crystal; symmetry; case; theory; remark; result
niobium; Im-3m; indium on a niobium site at a coherent twin boundary (CTB) on (112), after shear displacement parallel to the boundary plane, starting from the ideal structure; PBEsol on r2SCAN geometries; "not checked against measurements; the reference site may not be converged"; segregation energy (on the site nearest the fault plane, negative if bound) -0.055 eV
Ru(0001) (clean surface); -; "reaction C3H7ClSi* → C3H7* + ClSi* at a full inhibitor layer of trichloro(propyl)silane (bound by Si(nPr)Cl3 → SiC3H7Cl* + 2 Cl*; 1.3 per nm²), A = 1.57 nm² per cell"; r2SCAN+rVV10; "this method missed its lab check on layers' densities and losses; a higher saddle may lie on the way; an unconfirmed saddle"; activation barrier 0.76 eV
Cl-substituted α-quartz SiO2(0001) (7.0 O nm⁻² removed from the clean siloxane surface, 2 Cl added per O removed); -; surface area of 1.44 nm² per cell; HSE06//r2SCAN+rVV10; a rebuilt layer, which a real surface needn't reach; "highest occupied level of the slab's upper half (relative to vacuum) -8.92 eV; lowest unoccupied level of the slab's upper half (relative to vacuum) -1.51 eV"
gas-phase dissociation Ir(MeCp)(chd) → Ir(MeCp) + chd; -; chd: 1,3-cyclohexadiene; ωB97M-V//ωB97X-D3(BJ); not checked against measurements; bond dissociation energy at 0 K 4.83 eV
gas-phase dissociative ionization e⁻ + TeCl(SMe) → Te(SMe)⁺ + Cl + 2 e⁻; -; -; B2GP-PLYP-D3(BJ)//ωB97X-D3(BJ); "not checked against measurements; a ground state's spin is unsure"; thermochemical threshold energy at 0 K 10.67 eV
N2H4 adsorbed on bare cubic TaN(100), distorted; -; coverage 0.65 per nm², intact; vdW-DF2; "the same calculation in r2SCAN+rVV10 missed its lab check; the thin slab distorts; the surface is metastable, as it has a lower form"; adsorption energy (negative if bound) -1.27 eV
zinc blende indium phosphide; -; P_i, lowest formation energy configuration for each q; HSE06 hybrid DFT; -; "lowest principal value of the elastic dipole (positive if it expands the crystal) (charge 0) 5.8 eV; middle principal value of the elastic dipole (positive if it expands the crystal) (charge 0) 8.0 eV; highest principal value of the elastic dipole (positive if it expands the crystal) (charge 0) 16.2 eV"
In-Ga-Zn oxide (amorphous, 5:1:3 metal atomic ratio); -; "O atom (neighbours Ga at 1.80 Å (which has 4 O), In at 2.13 Å (5 O), In at 2.15 Å (5 O); 3.21 Å from the defect) at an O vacancy (charge +1; the missing O was bonded to 3 In and 1 Zn; nearest metals Zn at 1.8 Å, In at 2.1 Å, In at 2.2 Å, In at 2.8 Å and Zn at 3.0 Å)"; r2SCAN meta-GGA; "not checked against measurements; a learned potential made the glass; it may ionize in a larger cell; this form is never the stable one in HSE06"; "isotropic ¹⁷O hyperfine coupling -62.1 MHz; principal ¹⁷O hyperfine value (smallest in size) -56.7 MHz; principal ¹⁷O hyperfine value (middle in size) -56.8 MHz; principal ¹⁷O hyperfine value (largest in size) -72.9 MHz"
wurtzite GaN; P63mc; vacancy of Ga next to a vacancy of N, net spin 1 μB at charge +1 and 0 μB at charge 0; HISS; such barriers missed their lab check, and real ones can be far lower; "classical capture barrier from the configuration-coordinate curves (electron capture at charge +1) 0.92 eV; Marcus capture barrier (electron capture at charge +1) 0.94 eV; Marcus capture barrier (hole capture at charge 0) 0.30 eV"
PF3(ads) → PF2(ads) + F(ads) on Al-terminated RuAl(100); -; -; harmonic transition-state theory on RPBE//rev-vdW-DF2; the saddle has no imaginary mode on a rigid slab; "log10 of the backward rate constant in s⁻¹ (300 °C, per site at unit coverages) 6.6; log10 of the reaction probability per collision from the gas (300 °C) 0.0"
amorphous In-Ga-Zn oxide (In:Ga:Zn = 4:1:1); -; "Zn atom (bonded to 4 O; to 5 O without the defect; 2.65 Å from the defect) at an O vacancy holding two H (charge +2; as one H on metal and a hydroxyl; the missing O was bonded to 2 In, 1 Ga and 1 Zn; nearest metals In at 1.6 Å, Ga at 2.4 Å, In at 2.5 Å, Zn at 2.8 Å and In at 3.7 Å)"; LAK on r2SCAN geometries; "such values missed their lab check; a learned potential made the glass"; quadrupole coupling C_Q of ⁶⁷Zn 30.0 MHz
wurtzite GaN with Gd on 8.33% of the cation sites; -; (0001) film at -2% biaxial strain, one quasi-random Ga44Gd4N48 cell, single domain; r2SCAN+rVV10; not checked against measurements; "elastic constant C11 344 GPa; elastic constant C12 159 GPa; elastic constant C13 120 GPa; elastic constant C33 371 GPa; elastic constant C44 78 GPa"
acetylacetone (enol) adsorbed on Si0.5Ge0.5(100), with OH on each dimer's Si and H on its Ge, on alternate sides of the row; -; coverage 0.82 per nm², intact; ωB97M-V//r2SCAN+rVV10; "not checked against measurements; one random arrangement of the alloy; at best metastable, as a reacted form is lower in r2SCAN+rVV10"; adsorption energy (negative if bound) -0.88 eV
gas-phase reaction Fe(C2Me2)(CO)4 → Fe(C2Me2)(CO)3 + CO; -; C2Me2: 2-butyne; a collision-limit estimate on ωB97M(2)//PBE0-D3(BJ); not checked against measurements; "log10 of an upper bound on the high-pressure rate constant in s⁻¹ (200 °C) 7.8; log10 of an upper bound on the high-pressure rate constant in s⁻¹ (300 °C) 9.6; log10 of an upper bound on the high-pressure rate constant in s⁻¹ (400 °C) 10.8"
cadmoselite (cadmium selenide); -; C_Se, Δμ_i = 0 for all elements, relative to the elemental phases; HSE06 hybrid DFT; not checked against measurements; "formation energy with Fermi level in mid gap 6.68 eV; most stable charge with Fermi level in mid gap -1 e; formation energy with Fermi level at valence band top (charge +3) 5.66 eV; formation energy with Fermi level at valence band top (charge +2) 5.70 eV; formation energy with Fermi level at valence band top (charge 0) 6.75 eV; formation energy with Fermi level at valence band top (charge -1) 7.48 eV"
β-ZrF4 (100) surface; -; reaction Zr* + 4 F* + 4 HCl(g) → Zr vacancy + ZrCl4(g) + 4 HF(g) at a top Zr atom (originally bonded to 6 F), surface area of 1.54 nm² per cell; HSE06-D3(BJ)//r2SCAN+rVV10; r2SCAN+rVV10 missed its lab check on which materials etch; overall reaction energy per atom removed 3.66 eV
In-Ga-Zn oxide (amorphous, 1:1:2 metal atomic ratio); -; "In atom (bonded to 5 O; to 6 O without the defect; 3.36 Å from the defect) at interstitial H (charge -1; as H on metal; nearest metals Zn at 1.7 Å, Zn at 1.7 Å, Ga at 2.5 Å, Zn at 3.0 Å and Ga at 3.2 Å)"; r2SCAN meta-GGA; "not checked against measurements; a learned potential made the glass; usually not the lowest form at this charge; without the cell's charged background, about 0.2 eV higher per unit of positive charge; with the core hole its sign may differ"; "initial-state In 1s binding-energy shift (relative to its element's mean in the defect-free film) -0.32 eV; initial-state In 1s binding-energy shift (relative to the same atom without the defect) -0.27 eV"
Ir(111) under 1.5% of biaxial tension; -; -; DFT (PBEsol); -; work function 5.57 eV
amorphous InGaZnO4 quenched at 3 K/ps; -; "Ga atom (bonded to 5 O; 3.72 Å from the defect) at interstitial H (charge +1; as a hydroxyl; nearest metals Zn at 2.4 Å, Zn at 2.4 Å, In at 2.5 Å, Ga at 2.6 Å and Ga at 2.9 Å)"; r2SCAN meta-GGA; "such values missed their lab check; a learned potential made the glass; includes a lasting rearrangement of the glass"; "quadrupole coupling C_Q of ⁷¹Ga -7.4 MHz; field-gradient asymmetry η 0.62"
layered hexagonal GaN (layers constrained to be planar) co-doped with 2.08% Zn on the cation sublattice and 2.08% O on the anion sublattice; -; fully relaxed, single Ga47ZnN47O SQS; r2SCAN+rVV10; -; "effective coordination number of O 3.1; mean bond length of O 1.937 Å"
HMe-amd adsorbed on Cu(111); -; HMe-amd: N,N'-dimethylacetamidine; detailed balance with unit sticking on r2SCAN+rVV10//rev-vdW-DF2; the same calculation in rev-vdW-DF2 missed its lab check on binding energies; "log10 of the desorption rate constant in s⁻¹ (200 °C) 4.8; log10 of the desorption rate constant in s⁻¹ (300 °C) 7.0; log10 of the desorption rate constant in s⁻¹ (400 °C) 8.4"
CH3C(CH2)NCHCNC(ads) → CH3C(CH2)NCHC(ads) + CN(ads) on δ-Ni2Si(100) with Ni termination, axes b < a < c; -; -; rev-vdW-DF2; "not checked against measurements; the surface itself rearranges"; reaction energy (each species adsorbed separately) -0.37 eV
In-Ga-Zn oxide (amorphous, 1:2:1 metal atomic ratio); -; "Ga atom (bonded to 5 O; 2.47 Å from the defect) at interstitial H (charge -1; as a hydroxyl; nearest metals Ga at 2.5 Å, Ga at 2.6 Å, Ga at 2.6 Å, Ga at 2.6 Å and In at 2.6 Å)"; r2SCAN meta-GGA; "such values missed their lab check; a learned potential made the glass; metals trap two of the electrons, and in HSE06 such forms are almost never as stable as charge +1"; "quadrupole coupling C_Q of ⁷¹Ga -20.7 MHz; field-gradient asymmetry η 0.41"
Si–C bond cleavage in the SiC or SiCO cluster model Si(CH2SiH3)F2-CH2SiH3 by HF2⁻ in aqueous solution; -; 3 additional explicit water molecules, 1 M etchant, associative mechanism; LC-ωPBE-D3(BJ)/SMD//B3LYP-D4; "this method missed its lab check; the change with temperature is unreliable"; log10 of the Eyring rate per bond in s⁻¹ (80 °C, 1 mol/L of etchant) -10.2